Computed values

RbBa2(N3)5(210) (P2/c), 3 N termination above 2 N, 3 N and RbBa2N3, from the bulk band edges | HSE | VBM depth below vacuum: 6.48 eV
calcium zinc oxide CaZnO2 (Pna21), (110) face, Ca termination above O and Zn, from the bulk band edges | HSE | VBM depth below vacuum: 5.51 eV
magnesium hydroxyfluoride(100) (Pnma), O termination above H, from the bulk band edges | HSE | VBM depth below vacuum: 7.46 eV
C11H18CdO10(101) (P-1), H (out of CdC11H5O5) termination above a half-occupied layer of H, O, 2 H, 2 H, a half-occupied layer of H, 2 O, CdC11H4O5 (out of CdC11H5O5) and 3 H, from the bulk band edges | r²SCAN+rVV10 | VBM depth below vacuum: 5.44 eV
Ba5Se4S(001) (Immm), a half-occupied layer of BaSe termination above BaSe, BaSe and BaS, from the bulk band edges | r²SCAN+rVV10 | VBM depth below vacuum: 4.66 eV
manganese(III) phosphate(110) (Pnma), O termination above O and P, from the bulk band edges | HSE | VBM depth below vacuum: 9.97 eV
In2AsP (P-4m2), (112) surface, ending in In2AsP over In2AsP, from the bulk band edges | r²SCAN+rVV10 | VBM depth below vacuum: 5.21 eV
ScIn(PO4)2 (I-4m2), (100) surface, ending in 2 O over ScInP2O4, from the bulk band edges | HSE | VBM depth below vacuum: 9.19 eV
Nd2HgO4 (C2/m), (100) surface, ending in O over O and NdHg, from the bulk band edges | HSE (remark: 4f levels left out) | VBM depth below vacuum: 6.86 eV
strontium calcium molybdenum oxide Sr2CaMoO6 (P21/c), (001) face, O termination above 2 Sr, from the bulk band edges | r²SCAN | VBM depth below vacuum: 4.81 eV
intermetallic Ba2InSn(001) (P21/m), Ba termination above In, from the bulk band edges | HSE | VBM depth below vacuum: 1.89 eV
wolframite-type indium vanadate(010), 2 O termination above In, from the bulk band edges | r²SCAN | VBM depth below vacuum: 7.04 eV
strontium digermanide(100) (Pnma), Sr termination above Ge, from the bulk band edges | HSE | VBM depth below vacuum: 3.54 eV
cesium pentaborate(001) (P21/c), a half-occupied layer of O termination above 2 O, a half-occupied layer of B, B, a half-occupied layer of B, a half-occupied layer of O and O, from the bulk band edges | HSE | VBM depth below vacuum: 9.67 eV
Sc7Cl12 (R3), (10-10) surface, ending in Cl over Cl, Cl, Sc (out of ScCl), Cl, Sc, Cl, ScCl and Sc, from the bulk band edges | HSE | VBM depth below vacuum: 4.61 eV
AgBSe2(101) (I-42d), Ag termination above Se, from the bulk band edges | HSE | VBM depth below vacuum: 5.23 eV